Simulation summary

Calculations on an ordered monolayer of the amine C18H39N (R-NH2 → RNH2*, R = octadecyl) on pristine (111) facet of Ni (coverage 3.85 molecules nm⁻², 1 per surface cell) with optB88-vdW on rev-vdW-DF2 geometries (remark: not checked against measurements; uncertain by about 0.2 μB) yield a change in the ferromagnetic slab's spin moment on coating of -0.2 μB per molecule.
With harmonic transition-state theory on r2SCAN+rVV10//rev-vdW-DF2, we obtain for the reaction MoCp(CO)2(NO)* → Mo(cyclo[CCHCHCHCH])(CO)2(NO)* + H* on Mo(110) precovered with 6.8 O per nm² (1.75 nm² cell) (remark: the same calculation in rev-vdW-DF2 missed its lab check on clean surfaces' barriers; the barrier may be too high, as the path starts above the reactants' lowest state; may be too fast, as any rise to the separated fragments isn't counted) a log10 of the reaction probability per collision from the gas (300 °C, if the layer doesn't block it) of 0.0.
With ωB97X-D3(BJ), we obtain for gaseous BMe2(dmp)⁺ (doublet, cation of: (3-dimethylaminopropyl)dimethylborane) a largest C-B-N angle of 118 degrees.
With RPBE ΔSCF on r2SCAN+rVV10 geometries, we obtain for an F atom (bonded to Ta of the surface) of reacted CH3F (split into CH3 (on Ta) and F (on Ta)) on bare cubic TaN(100), distorted (coverage 0.65 per nm²) (remark: not checked against measurements; the thin slab distorts; the surface is metastable, as it has a lower form; the slab is probably too thin, so it may be 0.4 eV off; other products may be lower) a core-level F 1s binding-energy shift (relative to F bonded to C in gaseous CH3F, after adding the adsorbate-free surface's work function) of -5.38 eV.